Q: What does r2SCAN+rVV10 with HSE06 band edges give for Fm-3m Fe3Al(100) on Fd-3m Co3O4(100), fit 2 (remark: this method failed a lab check: a barrier's change between two metals on one substrate)?
A: The barrier height Φ_Bn is 1.42 eV and the barrier height Φ_Bp is 1.78 eV.

Q: What does r2SCAN with HSE06 band edges give for TiSi2 on AlGaAs2(110) (remark: this method failed a lab check: a barrier's change between two contacts on one III–V crystal; this method failed a lab check: a barrier's change between two nitrides or other such compounds on Si or Ge)?
A: The barrier height Φ_Bn is 0.843 eV and the barrier height Φ_Bp is 0.896 eV.

Task: estimate the r2SCAN+rVV10 with HSE06 band edges result for fcc Pt (111) on an orthorhombic FeP2 (010) substrate, fit 3 (remark: this method failed a lab check: a barrier's change between two metals on one substrate).
Answer: barrier height Φ_Bn 0.416 eV and barrier height Φ_Bp 1.20 eV

Q: What does r2SCAN+rVV10 with HSE06 band edges give for Fm-3m Cu(110) on Pnma SrY2O4(001) (remark: this method failed a lab check: a barrier's change between two metals on one substrate)?
A: The barrier height Φ_Bn is 1.86 eV and the barrier height Φ_Bp is 3.45 eV.

Q: What does r2SCAN+rVV10 with HSE06 band edges give for orthorhombic CrB (010) on a rock-salt NiO (100) substrate (remark: this method failed a lab check: a barrier's change between two metals on one substrate)?
A: The barrier height Φ_Bn is 1.50 eV and the barrier height Φ_Bp is 3.13 eV.

Q: What does r2SCAN with hybrid band edges give for a 4H-SiC channel with a Zr0.6Ba0.4O1.6 dielectric (remark: a learned potential made the glass; this method failed a lab check: barrier for electrons)?
A: The electron barrier height is 0.598 eV.

Task: estimate the r2SCAN+rVV10 with HSE06 band edges result for fcc Al (111) on a rhombohedral CaMgC2O6 (10-11) substrate (remark: this method failed a lab check: a barrier's change between two metals on one substrate).
Answer: barrier height Φ_Bn 2.38 eV and barrier height Φ_Bp 4.82 eV

Task: estimate the r2SCAN+rVV10 with HSE06 band edges result for CoSi2 (111)/ZrS3 monolayer (remark: this method failed a lab check: a barrier's change between two contacts, against spectra).
Answer: barrier height Φ_Bn 0.382 eV and barrier height Φ_Bp 1.64 eV

Q: What does r2SCAN+rVV10 with HSE06 band edges give for hexagonal C (0001) on a trigonal SnS2 (0001) substrate (remark: this method failed a lab check: a barrier's change between two metals on one substrate)?
A: The barrier height Φ_Bn is 0.257 eV and the barrier height Φ_Bp is 2.03 eV.

Task: estimate the r2SCAN+rVV10 with HSE06 band edges result for Fm-3m Al(110) on Fm-3m Rb2S(110), fit 3 (remark: this method failed a lab check: a barrier's change between two metals on one substrate).
Answer: barrier height Φ_Bn 0.530 eV and barrier height Φ_Bp 2.43 eV

Q: What does r2SCAN+rVV10 with HSE06 band edges give for Pm-3m Sr3SnO(100) on I-4 Hg2GeSe4(001) (remark: this method failed a lab check: a barrier's change between two metals on one substrate)?
A: The barrier height Φ_Bn is -0.186 eV and the barrier height Φ_Bp is 1.31 eV.

Q: What does r2SCAN with HSE06 band edges give for InGaP2 (001) covered by Sr (remark: this method failed a lab check: a barrier's change between two contacts on one III–V crystal; this method failed a lab check: a barrier's change between two nitrides or other such compounds on Si or Ge)?
A: The barrier height Φ_Bn is 0.839 eV and the barrier height Φ_Bp is 0.894 eV.

Task: estimate the r2SCAN+rVV10 with HSE06 band edges result for orthorhombic Zr2Se (010) on a trigonal ZrSe2 (0001) substrate (remark: this method failed a lab check: a barrier's change between two metals on one substrate).
Answer: barrier height Φ_Bn 0.103 eV and barrier height Φ_Bp 0.742 eV

Task: estimate the r2SCAN+rVV10 with HSE06 band edges result for Rh (111) bonded to B-type pentoxide-type Ta2O5 (100).
Answer: barrier height Φ_Bn 1.15 eV

Task: estimate the r2SCAN+rVV10 with HSE06 band edges result for fcc Pd (100) on a chalcopyrite CaGeN2 (001) substrate (remark: this method failed a lab check: a barrier's change between two metals on one substrate).
Answer: barrier height Φ_Bn 2.61 eV and barrier height Φ_Bp 1.40 eV

Task: estimate the r2SCAN+rVV10 with HSE06 band edges result for hexagonal Mg (0001) on a hexagonal SrAs (10-10) substrate (remark: this method failed a lab check: a barrier's change between two metals on one substrate).
Answer: barrier height Φ_Bn -0.131 eV and barrier height Φ_Bp 0.702 eV

Q: What does r2SCAN+rVV10 with HSE06 band edges give for bcc Nb (111) on a monoclinic Al2Ge2O7 (100) substrate (remark: this method failed a lab check: a barrier's change between two metals on one substrate)?
A: The barrier height Φ_Bn is 1.56 eV and the barrier height Φ_Bp is 4.10 eV.

Q: What does r2SCAN+rVV10 with HSE06 band edges give for CuAu (101) bonded to B-type pentoxide-type Ta2O5 (111)?
A: The barrier height Φ_Bn is 1.33 eV.

Task: estimate the r2SCAN+rVV10 with HSE06 band edges result for hexagonal Hf (0001) on a monoclinic SrGa4O7 (100) substrate (remark: this method failed a lab check: a barrier's change between two metals on one substrate).
Answer: barrier height Φ_Bn 0.506 eV and barrier height Φ_Bp 3.87 eV

Task: estimate the r2SCAN with HSE06 band edges result for AlGaSb2 (110) covered by Cr3Si (remark: this method failed a lab check: a barrier's change between two contacts on one III–V crystal; this method failed a lab check: a barrier's change between two nitrides or other such compounds on Si or Ge).
Answer: barrier height Φ_Bn 0.328 eV and barrier height Φ_Bp 0.520 eV

Q: What does r2SCAN+rVV10 with HSE06 band edges give for Co (10-10)/GaTe monolayer (remark: this method failed a lab check: a barrier's change between two contacts, against spectra)?
A: The barrier height Φ_Bn is 0.632 eV and the barrier height Φ_Bp is 1.49 eV.

Q: What does r2SCAN+rVV10 with HSE06 band edges give for tetragonal TiAl (110) on a tetragonal LaCuOSe (102) substrate (remark: this method failed a lab check: a barrier's change between two metals on one substrate)?
A: The barrier height Φ_Bn is 1.31 eV and the barrier height Φ_Bp is 1.32 eV.

Task: estimate the r2SCAN+rVV10 with HSE06 band edges result for antifluorite Rh2P (111) on an orthorhombic YF3 (101) substrate (remark: this method failed a lab check: a barrier's change between two metals on one substrate).
Answer: barrier height Φ_Bn 3.65 eV and barrier height Φ_Bp 6.67 eV

Task: estimate the r2SCAN+rVV10 with HSE06 band edges result for Fm-3m Au(110) on P21/m HfS3(001) (remark: this method failed a lab check: a barrier's change between two metals on one substrate).
Answer: barrier height Φ_Bn 0.0830 eV and barrier height Φ_Bp 1.85 eV